DFT results

We ran ωB97X-D3(BJ) on gaseous CoMe(CO)2 (name: dicarbonyl(methyl)cobalt) and found that its lowest Hirshfeld spin population on one carbonyl ligand is -0.02 and its highest Hirshfeld spin population on one carbonyl ligand is -0.01.

We ran ωB97X-D3(BJ) on gaseous RuCl2(CO)3⁻ (doublet, anion of: tricarbonyldichlororuthenium) and found that its lowest Hirshfeld spin population on one carbonyl ligand is 0.07 and its highest Hirshfeld spin population on one carbonyl ligand is 0.14.

When gaseous Mo(C2H4)(CO)2⁻ (doublet, anion of: dicarbonyl(ethylene)molybdenum) is calculated with ωB97X-D3(BJ), the lowest Hirshfeld spin population on one carbonyl ligand is -0.01 and the highest Hirshfeld spin population on one carbonyl ligand is 0.28.

We ran ωB97X-D3(BJ) on gaseous FeBr(CO)3⁺ (quintet, cation of: bromotricarbonyliron) and found that its lowest Hirshfeld spin population on one carbonyl ligand is 0.05 and its highest Hirshfeld spin population on one carbonyl ligand is 0.06.

We ran ωB97X-D3(BJ) on gaseous Mo(C4H6)(CO)4⁺ (doublet, cation of: (butadiene)tetracarbonylmolybdenum) and found that its lowest Hirshfeld spin population on one carbonyl ligand is 0.00 and its highest Hirshfeld spin population on one carbonyl ligand is 0.11.